Calculations on ScGa3Al3N7 in R3m with PBEsol yield an elastic modulus C13 of 84.86 GPa, an elastic modulus C33 of 554.1 GPa, an elastic modulus C44 of 139.7 GPa and an isotropic Poisson ratio (VRH) of 0.222.

With PBEsol, we obtain for MgMnSi in P4/nmm an elastic modulus C13 of 56.77 GPa, an elastic modulus C33 of 173.7 GPa, an elastic modulus C44 of 47.65 GPa, a maximum local spin moment of 1.795 μB, an isotropic Poisson ratio (VRH) of 0.272 and a polycrystalline longitudinal elastic wave velocity vl of 6.625 km/s.

Calculations on FeCo₅Ga₄ in P4/mmm with r2SCAN (remark: doubtful) yield an elastic modulus C13 of 149.8 GPa, an elastic modulus C33 of 279.9 GPa, an elastic modulus C44 of 125.7 GPa, a maximum local spin moment of 3.054 μB, an isotropic Poisson ratio (VRH) of 0.291 and a polycrystalline longitudinal elastic wave velocity vl of 5.870 km/s.

With PBEsol, we obtain for PtPd₃Ni₄ in I4/mmm an elastic modulus C13 of 188.1 GPa, an elastic modulus C33 of 275.9 GPa, an elastic modulus C44 of 128.2 GPa, a maximum local spin moment of 0.771 μB, an isotropic Poisson ratio (VRH) of 0.322 and a polycrystalline longitudinal elastic wave velocity vl of 5.257 km/s.

Calculations on FeIn₂S₄ in I4̄2m with PBEsol yield an elastic modulus C13 of 25.13 GPa, an elastic modulus C33 of 46.69 GPa, an elastic modulus C44 of 25.15 GPa, a maximum local spin moment of 3.118 μB, an isotropic Poisson ratio (VRH) of 0.268 and a polycrystalline longitudinal elastic wave velocity vl of 3.683 km/s.

Calculations on Ti₄CrN₅ in R3̄m with PBEsol yield an elastic modulus C13 of 186.1 GPa, an elastic modulus C33 of 478.8 GPa, an elastic modulus C44 of 220.3 GPa, a maximum local spin moment of 1.894 μB and an isotropic Poisson ratio (VRH) of 0.232.

Calculations on YInSe₃ in P3m1 with rVV10 yield an elastic modulus C13 of 22.92 GPa, an elastic modulus C33 of 46.64 GPa, an elastic modulus C44 of 12.56 GPa and an isotropic Poisson ratio (VRH) of 0.311.

With PBEsol, we obtain for TiCuAl in P-6m2 an elastic modulus C13 of 81.06 GPa, an elastic modulus C33 of 191.9 GPa, an elastic modulus C44 of 80.70 GPa, an isotropic Poisson ratio (VRH) of 0.253, a polycrystalline longitudinal elastic wave velocity vl of 6.649 km/s and a speed of sound (shear waves, polycrystal) of 3.822 km/s.

With PBEsol, we obtain for MgCd₃STe₃ in P3m1 an elastic modulus C13 of 29.49 GPa, an elastic modulus C33 of 69.34 GPa, an elastic modulus C44 of 11.76 GPa, an isotropic Poisson ratio (VRH) of 0.352, a polycrystalline longitudinal elastic wave velocity vl of 3.436 km/s and a speed of sound (shear waves, polycrystal) of 1.641 km/s.

With PBEsol, we obtain for SrLaTeSe in R3m an elastic modulus C13 of 41.91 GPa, an elastic modulus C33 of 75.50 GPa, an elastic modulus C44 of 45.46 GPa, an isotropic Poisson ratio (VRH) of 0.269, a polycrystalline longitudinal elastic wave velocity vl of 3.967 km/s and a speed of sound (shear waves, polycrystal) of 2.231 km/s.

Calculations on InGa₂AlO₆ in R3̄ with PBEsol yield an elastic modulus C13 of 79.92 GPa, an elastic modulus C33 of 264.6 GPa, an elastic modulus C44 of 66.20 GPa, an isotropic Poisson ratio (VRH) of 0.278, a polycrystalline longitudinal elastic wave velocity vl of 7.106 km/s and a speed of sound (shear waves, polycrystal) of 3.941 km/s.

With LDA, we obtain for ScBi₃S₆ in R3̄ an elastic modulus C13 of 58.30 GPa, an elastic modulus C33 of 74.64 GPa, an elastic modulus C44 of 18.98 GPa and an isotropic Poisson ratio (VRH) of 0.384.

Calculations on MnCoAl in P4/nmm with PBEsol yield an elastic modulus C13 of 165.8 GPa, an elastic modulus C33 of 266.4 GPa, an elastic modulus C44 of 175.1 GPa, a maximum local spin moment of 1.387 μB, an isotropic Poisson ratio (VRH) of 0.252 and a polycrystalline longitudinal elastic wave velocity vl of 7.298 km/s.

With PBEsol, we obtain for Cs₂Rb₂HgBi₂ in R3̄m an elastic modulus C13 of 5.88 GPa, an elastic modulus C33 of 26.11 GPa, an elastic modulus C44 of 1.98 GPa and an isotropic Poisson ratio (VRH) of 0.332.

Calculations on Mn₂FeB₂ in P4/mbm with PBEsol yield an elastic modulus C13 of 206.7 GPa, an elastic modulus C33 of 366.9 GPa, an elastic modulus C44 of 232.9 GPa, a maximum local spin moment of 1.533 μB, an isotropic Poisson ratio (VRH) of 0.237 and a polycrystalline longitudinal elastic wave velocity vl of 8.242 km/s.

Calculations on AlGeP in P3m1 with PBEsol yield an elastic modulus C13 of 39.63 GPa, an elastic modulus C33 of 160.5 GPa, an elastic modulus C44 of 40.15 GPa, an isotropic Poisson ratio (VRH) of 0.257, a Vickers hardness (empirical model) of 7.015 GPa and a polycrystalline longitudinal elastic wave velocity vl of 6.487 km/s.

Calculations on Fe₁₃Ir₃ in P4/mmm with PBEsol yield an elastic modulus C13 of 171.7 GPa, an elastic modulus C33 of 288.5 GPa, an elastic modulus C44 of 135.4 GPa, a maximum local spin moment of 2.636 μB, an isotropic Poisson ratio (VRH) of 0.296 and a polycrystalline longitudinal elastic wave velocity vl of 5.528 km/s.

With rVV10, we obtain for Sn₂Ge₃Te₅ in R3m an elastic modulus C13 of 21.36 GPa, an elastic modulus C33 of 36.94 GPa, an elastic modulus C44 of 21.25 GPa and an isotropic Poisson ratio (VRH) of 0.253.

Calculations on Cs₂TeCl₄Br₂ in I4/mmm with PBEsol yield an elastic modulus C13 of 7.85 GPa, an elastic modulus C33 of 16.44 GPa, an elastic modulus C44 of 7.27 GPa, an isotropic Poisson ratio (VRH) of 0.262, a polycrystalline longitudinal elastic wave velocity vl of 2.221 km/s and a speed of sound (shear waves, polycrystal) of 1.261 km/s.

With PBEsol, we obtain for Hf₂GaN in R3m an elastic modulus C13 of 106.1 GPa, an elastic modulus C33 of 285.7 GPa, an elastic modulus C44 of 115.0 GPa, an isotropic Poisson ratio (VRH) of 0.231, a polycrystalline longitudinal elastic wave velocity vl of 5.105 km/s and a speed of sound (shear waves, polycrystal) of 3.020 km/s.

With PBEsol, we obtain for CuAl₂AsSe₂ in I4̄m2 an elastic modulus C13 of 58.35 GPa, an elastic modulus C33 of 99.45 GPa, an elastic modulus C44 of 41.04 GPa, an isotropic Poisson ratio (VRH) of 0.310, a polycrystalline longitudinal elastic wave velocity vl of 5.089 km/s and a speed of sound (shear waves, polycrystal) of 2.671 km/s.

With rVV10, we obtain for CaTlTeI in R3m an elastic modulus C13 of 16.22 GPa, an elastic modulus C33 of 35.15 GPa, an elastic modulus C44 of 11.74 GPa and an isotropic Poisson ratio (VRH) of 0.299.

With PBEsol, we obtain for RbK₂H₂F in I4/mmm an elastic modulus C13 of 7.98 GPa, an elastic modulus C33 of 40.02 GPa, an elastic modulus C44 of 10.20 GPa, an isotropic Poisson ratio (VRH) of 0.235, a polycrystalline longitudinal elastic wave velocity vl of 3.919 km/s and a speed of sound (shear waves, polycrystal) of 2.307 km/s.

Calculations on Mn₂Fe₄Pt₃Ni₃ in P4mm with r2SCAN yield an elastic modulus C13 of 156.6 GPa, an elastic modulus C33 of 259.3 GPa, an elastic modulus C44 of 96.43 GPa, a maximum local spin moment of 3.926 μB and an isotropic Poisson ratio (VRH) of 0.316.